Computed values

Glide on (110) with slip vector 1/2[1-11] in V in Im-3m (3% tensile strain normal to the plane, including the work done against the constant normal stress) was studied in r2SCAN meta-GGA, where its magnitude of the slip vector equals 2.583 Å.

Within r2SCAN meta-GGA, slip by 1/2[1-10] on (111) in CdTe in F-43m (in the glide set) is found to have a magnitude of the slip vector of 4.637 Å.

Within r2SCAN meta-GGA, glide on (111) with slip vector 1/2[1-10] in GaSb in F-43m (shuffle-set slip, ε_zz = −3% (z along the slip-plane normal), with the work term for the corresponding constant stress) is found to have a magnitude of the slip vector of 4.336 Å.

Within r2SCAN meta-GGA, glide on (111) with slip vector 1/2[1-10] in ZnS in F-43m (shuffle-set slip, ε_zz = −3% (z along the slip-plane normal), with the work term for the corresponding constant stress) is found to have a magnitude of the slip vector of 3.812 Å.

Within r2SCAN meta-GGA, glide by [100] on the (010) slip plane of Sn in I41/amd is found to have a magnitude of the slip vector of 5.885 Å.

Within r2SCAN meta-GGA, slip by 1/2[1-11] on (110) in NiAl in Pm-3m (under 3% tensile strain along the plane's normal, counting the work against that constant stress) is found to have a magnitude of the slip vector of 2.480 Å.

Glide by [0001] on the (01-10) slip plane of TiSi2 in P6222 (cut between adjacent atomic planes with a spacing of 0.66 Å) was studied in r2SCAN meta-GGA, where its magnitude of the slip vector equals 6.559 Å.

Slip by 1/6[11-2] on (111) in Rh in Fm-3m (under 3% tensile strain along the plane's normal, counting the work against that constant stress) was studied in r2SCAN meta-GGA, where its magnitude of the slip vector equals 1.552 Å.

Glide by [0001] on the (10-10) slip plane of SiC in P63mc (cut between adjacent atomic planes with a spacing of 1.78 Å) was studied in r2SCAN meta-GGA, where its magnitude of the slip vector equals 5.048 Å.